Task: estimate the HSE06 result for In on Se's site in free-standing monolayer InSe (remark: not checked against measurements).
Answer: formation enthalpy of the neutral defect relative to solid In and solid Se 3.23 eV, formation energy of the neutral defect under In-rich conditions 1.94 eV and formation energy of the neutral defect under Se-rich conditions 4.52 eV

Q: What does ωB97M-V//ωB97X-D3(BJ) give for the electron-induced loss of a singly charged hydrogen cation from gas-phase IrH2F2 leaving neutral IrHF2 and 2 free electrons (remark: not checked against measurements)?
A: The thermodynamic threshold energy at 0 K is 15.99 eV.